formula, case, functional, remark, result
sulfur impurity at the CSL Σ5 (310)[001] symmetric tilt boundary in fcc gold, "most stable site, one solute atom per 0.54 nm²", DFT (r2SCAN), -, nearest Au neighbor distance of the S solute 2.44 Å; Bader charge of solute S -0.34 e; V_Voronoi of the S solute 19.2 Å³
CH3I adsorbed on Pt(111), -, optB88-vdW//rev-vdW-DF2, the same calculation in rev-vdW-DF2 missed its lab check, "E_ads (negative if bound) -1.07 eV; ΔEf (vs. CH4(g), HI(g), H2(g)) -0.44 eV"